Compound & Symmetry & Theory & Electronic DOS in a window of about ±0.4 eV centered on the Fermi energy [states/eV per atom] \\
\hline
Au$_{4}$Y$_{3}$Si$_{4}$ & Immm, No. 71 & r²SCAN+SOC & 0.330 \\